Al2BP3 (P3m1), at 6 GPa by r2SCAN meta-GGA -> volume per atom 16.7 Å3/atom
Cd2MnS3 (P63mc) by r2SCAN+rVV10 (remark: not the ground state) -> effective mass of electrons 0.15 m0